Computed values

With HSE06, we obtain for CrAu2 (space group Fmmm) a volume of 16.9 Å³/atom.
With PBEsol, we obtain for Ti2Rh4SiGe (space group Cmmm) (+1.5% biaxial strain in the (001) plane) a volume of 13.9 Å³/atom.